Computed values

When bcc Mo Σ3 (111)[1$\bar{1}$0] symmetric tilt grain boundary containing Si solute (substituting on the most open Mo site, one solute atom per 0.69 nm²) is calculated with r²SCAN (remark: this method missed its lab check), the segregation energy ΔE$_{seg}$ from a bulk Mo substitutional site (negative if bound) is -0.09 eV.